Calculated properties

r2SCAN gives MgBe4S5 in Cmc2_1, #36 an E_f of -1.3 eV/atom.